Crystal  Space group  System  Theory  Remark  Result
Si2H6 adsorbed on Rh(111) precovered with 2.5 Me-amd per nm²  -  1.57 nm² cell, Me-amd: N,N'-dimethylacetamidinate  rev-vdW-DF2  this method missed its lab check on clean surfaces; it may split as it lands  adsorption energy (negative if bound) -0.27 eV
aluminum nitride (AlN)  -  Ca-Hf pair (Ca(Al)–Hf(Al)), charge -1, spin 1/2, about C1 symmetry, nucleus: Al with 4 N at 1.89 to 1.92 Å, 2.99 Å from the atom with the most spin  r2SCAN on HSE06 geometries  -  quadrupole coupling eQVzz/h of ²⁷Al -1.75 MHz; net spin on the atom (in its Voronoi cell) 0.109 electrons
SiHCl3(ads) → SiCl3(ads) + H(ads) on Me-amd-precovered (3.2 nm⁻²) Co/Si-terminated CoSi(100)  -  1.56 nm² cell, Me-amd: N,N'-dimethylacetamidinate  harmonic transition-state theory on RPBE//rev-vdW-DF2  the layer has a lower arrangement that the search missed; a lower path may have been missed; the saddle is mainly another motion than the bond's breaking; may be too fast, as any rise to the separated fragments isn't counted  log10 of the forward rate constant in s⁻¹ (200 °C) -10.4; log10 of the forward rate constant in s⁻¹ (300 °C) -6.6; log10 of the forward rate constant in s⁻¹ (400 °C) -4.0; log10 of the reaction probability per collision from the gas (300 °C, if the layer doesn't block it) -23.4
silicon carbodiimide nitride (Si2CN4)  Aea2  Pb-for-C substitution (Pb(C))  DD-RSH-CAM  this charge state isn't settled  distance from the Pb atom to its nearest neighbour, N (charge +2) 2.19 Å; displacement of the Pb atom from the lattice site (charge +2) 2.10 Å
wurtzite GaN  P63mc  interstitial Rh, charge +2, spin 1/2, about Cs symmetry, nucleus: Ga with 4 N at 1.92 to 1.96 Å, 3.88 Å from the atom with the most spin  HSE06  -  quadrupole coupling eQVzz/h of ⁶⁹Ga 12.2 MHz; field-gradient asymmetry η 0.48; net spin on the atom (in its Voronoi cell) 0.009 electrons; net s spin on the atom (in its PAW sphere) 0.002 electrons; net p spin on the atom (in its PAW sphere) 0.005 electrons; net d spin on the atom (in its PAW sphere) 0.002 electrons
ZnF2(110)  -  ligand transfer F* + Sn(acac)2 → acac* + SnF(acac), which hands acac to a top Zn atom (originally bonded to 5 F), 1.65 nm² cell  r2SCAN+rVV10  -  length of the new O-Zn bond in the product 1.93 Å
HfF4(100) slab with one more HfF4 unit  -  reaction Hf(CO)* + CO(g) → Hf(CO)2* at the added Hf atom (originally bonded to 6 F), simulation cell with a 1.52 nm² cross-section parallel to the surface  ωB97M-V//r2SCAN+rVV10  not checked against measurements  reaction energy of the ligand's uptake -0.39 eV
third intermediate in the aqueous cleavage of the Si-O bond of Si(NH2)2(OH)-OSiH3 (a cluster model of silicon oxynitride) by water (helped by NH3)  -  3 further explicit waters, etchant at 1 mol/L, associative path; at this point: adduct  B3LYP-D4/C-PCM  -  Si-O distance (bond to the leaving group) 1.729 Å
Ge  Fd-3m  ordered alloy with Sn on 1 of 8 Ge sites, neutral Ge7Sn cell of symmetry P-43m, in shear on (111) along [11-2], other stresses relaxed  r²SCAN  -  distance between the Ge-Sn neighbours that the load stretches most (at 17.5% shear strain) 2.637 Å; distance between the Ge-Sn neighbours that the load stretches most (at 21% shear strain) 2.644 Å; distance between the Ge-Sn neighbours that the load stretches most (at 24.5% shear strain) 2.655 Å; distance between the Ge-Sn neighbours that the load stretches most (at 28% shear strain) 2.668 Å; distance between the Ge-Sn neighbours that the load stretches most (at 31.5% shear strain) 2.681 Å; distance between the Ge-Sn neighbours that the load stretches most (at 35% shear strain) 2.695 Å
bare α-quartz SiO2(0001), dangling bonds closed as Si–O–Si bridges  -  etch step (*O)3SiF + HF(g) + H2O(g) → (*O)2SiF2 + *OH + H2O(g) (HF breaking the Si-O back bond, with H2O as the proton's relay; once the site has reacted with 1 HF), computational cell spanning 1.44 nm² in the surface plane  transition-state theory on RPBE//r2SCAN+rVV10  r2SCAN+rVV10 missed its lab check on barriers  log10 of the rate constant of crossing the barrier in s⁻¹ (from the adsorbed state, 25 °C) -2.6
amorphous Ga-Zn oxide (Ga:Zn = 2:1)  -  O atom (bonded to 2 Ga and 1 Zn; 3.90 Å from the defect) at interstitial H (charge -1; as a hydroxyl; nearest metals Ga at 2.4 Å, Ga at 2.4 Å, Ga at 2.6 Å, Ga at 2.9 Å and Ga at 3.0 Å)  r²SCAN  not checked against measurements; a learned potential made the glass; metals trap two of the electrons; includes a lasting rearrangement of the glass; without the cell's charged background, about 0.2 eV higher per unit of positive charge; with the core hole its sign may differ  initial-state O 1s binding-energy shift (relative to its element's mean in the defect-free film) -0.16 eV; initial-state O 1s binding-energy shift (relative to the same atom without the defect) 0.05 eV
ruthenium at the Σ9 (114)[1-10] symmetric tilt grain boundary in fcc copper  -  most favorable segregation site, 1 solute per 1.08 nm²  r²SCAN  -  shortest Ru-Cu distance from the solute 2.56 Å; Bader charge of the Ru solute -0.20 e; Hirshfeld magnetic moment of the Ru solute 0.00 μB; Voronoi volume of the Ru solute 12.8 Å³
diffusion of the pair of substitutional S and a vacancy on Ru sites along the coincidence interface of RuAl(110) with Ti(0001)  -  10:18 coincidence cell, rotation angle 5.3°, Ti strained by -2.2% and -4.2%  PBEsol  the same calculation in r2SCAN missed its lab check; an idealized interface; metastable, as the host can rebuild around the defect; the defect's lowest form includes an antisite, and might come apart  segregation energy from the same defect in bulk RuAl (negative if bound) -1.08 eV
elementary step MoBr4(ads) + SiI3(ads) → MoBr3(ads) + SiBrI3(ads) on Si-terminated hexagonal MoSi2(10-11)  -  -  harmonic transition-state theory on rev-vdW-DF2  this method missed its lab check on barriers; the surface itself rearranges; an adsorbate has partly split; close to its periodic image, so may depend on the cell's size; the path's real top is probably higher; only an estimate, as no saddle converged; further bonds break past the saddle  log10 of the forward rate constant in s⁻¹ (200 °C, per site at unit coverages) 0.9; log10 of the forward rate constant in s⁻¹ (300 °C, per site at unit coverages) 2.9; log10 of the forward rate constant in s⁻¹ (400 °C, per site at unit coverages) 4.4
the gas-phase dissociative ionization e⁻ + BCpMe2 → BCpMe + CH3⁺ + 2 e⁻  -  -  ωB97M-V//ωB97X-D3(BJ)  not checked against measurements  thermochemical threshold energy at 0 K 13.81 eV
clean Ru(0001)  -  ordered monolayer of the phosphonic acid C12H27O3P (R-PO(OH)2 → RPO3H* + ½ H2, R = dodecyl)  rev-vdW-DF2  this kind of calculation missed its lab check  packing density with the lowest energy per molecule (out of 3.17, 3.97 and 4.54) 4.54 molecules/nm²
HfC  Fm-3m  Ca migration by the vacancy mechanism, on Hf's site, paired with a vacancy of Hf  optB86b-vdW on r2SCAN geometries  not checked against measurements  solute-vacancy binding energy (positive if they attract) 1.49 eV
clean W(110)  -  F atom (bonded to 3 W of the surface) of reacted CF2 (split into CF (on W) and F (on W)), adsorbed at an areal density of 0.88/nm²  PBEsol ΔSCF on r2SCAN+rVV10 geometries  not checked against measurements; other products may be lower  core-level F 1s binding-energy shift (relative to F bonded to C in gaseous CF2, after adding the adsorbate-free surface's work function) -5.66 eV
a-InZnO (In:Zn = 2:1)  -  In atom (bonded to 5 O at 2.02 to 2.21 Å), no defects, quench #6  r²SCAN  such values missed their lab check, which had only other elements; a learned potential made the glass  quadrupole coupling C_Q of ¹¹⁵In 168 MHz; field-gradient asymmetry η 0.74
α-alumina  R-3c  Ga-Cu pair (Ga(Al)–Cu(i)), charge +2, spin 1/2, about C1 symmetry, nucleus: Cu with 6 O at 1.90 to 2.04 Å and 2 Al at 2.24 to 2.25 Å, part of the defect and with the most spin  r2SCAN on HSE06 geometries  -  net spin on the atom (in its Voronoi cell) 0.634 electrons
Zn(C2H5) adsorbed on Pt(111)  -  -  RPBE//rev-vdW-DF2  the same calculation in rev-vdW-DF2 missed its lab check  formation energy (against Zn(s), CH4(g) and H2(g)) 0.62 eV
gas-phase abstraction reaction of Ta(CH3)3Cl2 with CH3 to give Ta(CH2)(CH3)2Cl2 and CH4  -  -  ωB97M-V//ωB97X-D3(BJ)  -  Eckart tunneling factor at the highest transition state (100 °C) 8; Eckart tunneling factor at the highest transition state (200 °C) 3.4; Eckart tunneling factor at the highest transition state (300 °C) 2.3; Eckart tunneling factor at the highest transition state (400 °C) 1.8
wurtzite AlN with 4.17% In and 4.17% Lu on the cation sublattice  -  stress-free, one Al44In2Lu2N48 SQS, most favourable unconstrained ferroelectric reversal path identified in a cell of 48 f.u.  LDA  not checked against measurements  switching barrier 86.5 meV per formula unit
osmium monosilicide (OsSi)  Pm-3m  unsupported (110) film with a thickness of 0.62 nm, made, 3-layer slab  r²SCAN  this method missed its lab check on elements' work functions  work function 5.05 eV
monoclinic HfO2  P21/c  S on O's site next to Ti on Hf's site, charge -1, spin 1/2, on the O site with 3 Hf at a mean 2.08 Å, about C1 symmetry, nucleus: Ti with 5 O at 1.91 to 2.20 Å and 1 S at 2.31 Å, part of the defect and with the most spin  DD-PBE0 on HSE06 geometries  not checked against measurements  quadrupole coupling eQVzz/h of ⁴⁷Ti 48.2 MHz
a-InZnO (In:Zn = 1:5)  -  Zn atom (bonded to 4 O; 2.92 Å from the defect) at interstitial H (charge -1; as H on metal; nearest metals In at 1.8 Å, Zn at 2.7 Å, In at 2.8 Å, Zn at 2.9 Å and Zn at 2.9 Å)  LAK on r2SCAN geometries  such values missed their lab check; a learned potential made the glass; usually not the lowest form at this charge; includes a lasting rearrangement of the glass  quadrupole coupling C_Q of ⁶⁷Zn 24.1 MHz
chlorine substituting for oxygen in amorphous InGaZnO4 generated with a cooling rate of 270 K/ps  -  charge +1, as a chloride ion, with Cl bonded to Ga at 2.32 Å, Ga at 2.33 Å, In at 2.93 Å  r²SCAN  a learned potential made the glass  highest harmonic wavenumber of the defect's atoms, with the host held 314 cm-1; Bader charge of that Cl -0.63 e
silicon carbide (SiC)  F-43m  B_Si at the perfect screw dislocation, Burgers vector 1/2⟨110⟩, line along ⟨110⟩, core structure: glide set, reconstructed with a double period, one defect per 12.3 Å of line  dielectric-dependent r2SCAN hybrid on r2SCAN geometries  the same calculation in r2SCAN missed its lab check in Si  binding energy to the dislocation (positive if they attract, Fermi level at mid-gap, charge +1 at the core and -1 in the bulk) 1.57 eV
Si(111), with one OH on each top Si atom  -  ordered monolayer of the silanetriol C18H40O3Si (O-H* + R-Si(OH)3 → O-Si(OH)2R* + H2O, R = octadecyl)  rev-vdW-DF2  not checked against measurements; the silanes aren't cross-linked; a small difference, which magnifies errors  reaction energy per added molecule (on going from 3.13 to 3.91 per nm², negative if favourable) -1.4 eV
pentatitanium trisilicide (Ti5Si3)  P6_3/mcm  Bi diffusion by exchange with a vacancy, on the Ti sublattice, in a pair with one Ti vacancy  r²SCAN  not checked against measurements  solute-vacancy binding energy (positive if they attract) 0.43 eV
a-GaZnO (Ga:Zn = 1:5)  -  O atom (bonded to 2 Ga and 1 Zn at 1.88 to 1.92 Å), no defects, quench #4  r²SCAN  such values missed their lab check; a learned potential made the glass  quadrupole coupling C_Q of ¹⁷O 4.74 MHz; field-gradient asymmetry η 0.70
amorphous indium gallium zinc oxide with an atomic ratio of In:Ga:Zn = 4:1:1  -  O atom (bonded to 1 In and 2 Ga; 2.95 Å from the defect) at an O vacancy with one H 3.2 Å away (charge -1; as H on metal; the missing O was bonded to 2 In, 1 Ga and 1 Zn; the metals nearest to the vacant site are Ga at 1.5 Å, In at 1.9 Å, In at 2.1 Å, Ga at 3.7 Å and In at 3.8 Å)  LAK on r2SCAN geometries  such values missed their lab check; a learned potential made the glass; it may ionize in a larger cell; metals trap two of the electrons, and in HSE06 such forms are almost never as stable as charge +1; includes a lasting rearrangement of the glass  quadrupole coupling C_Q of ¹⁷O 4.80 MHz